DFT results

When rhombohedral ZnTe (space group R3m) is calculated with r²SCAN+D3(BJ) (remark: doubtful: it includes the strain energy of another functional's geometry), the energy difference ΔE with respect to the wurtzite phase is -5.65 meV atom⁻¹.
When AgMgBO3 (space group P63/mmc) is calculated with PBE0@PBE, the calculated direct gap Eg,dir is 3.889 eV.